When a neutral V_Zn center in CsLiZnTe2 (I-4m2, tetragonal) (in the zinc-rich limit) is calculated with r2SCAN+rVV10, the formation energy is 2.9 eV.
We ran r2SCAN meta-GGA on a neutral O vacancy in Gd5Si2BO13 (Pm) (O-rich) and found that its formation energy is 6.6 eV.
When a neutral V_Mg center in MgBeSe2 (I-42d, tetragonal) (in the magnesium-rich limit) is calculated with r2SCAN+rVV10, the formation energy is 5.3 eV.
We ran r2SCAN meta-GGA on a neutral V_O center in AgNbO3 (C2/m, monoclinic) (in the oxygen-rich limit) and found that its formation energy is 3.7 eV.
We ran r2SCAN meta-GGA on a neutral V_Nb center in Nb2Ga3 (Fdd2, orthorhombic) (in the niobium-rich limit) and found that its formation energy is 1.1 eV.
When a neutral N vacancy in GaTi4N3 (P63/mmc) (N-rich) is calculated with r2SCAN meta-GGA, the formation energy is 3.4 eV.
We ran r2SCAN meta-GGA on a neutral O vacancy in Sr3Nb2O7 (Cmcm) (O-rich) and found that its formation energy is 6.2 eV.
We ran r2SCAN+rVV10 on a neutral N vacancy in CaLa2SnN (P4/mmm) (N-rich) and found that its formation energy is 4.3 eV.